Task: estimate the r2SCAN+rVV10 result for an O atom (bonded to Mo) of intact adsorbed MoO2Cl2 on clean Cu(111) surface (coverage = 1.14/nm2) (remark: partly dissociated, with a bond stretched by over 18%; at best metastable, as a reacted form is lower).
Answer: d_O-Mo 1.68 Å and Δz above the uppermost heavy atom of the adsorbate-free surface 3.3 Å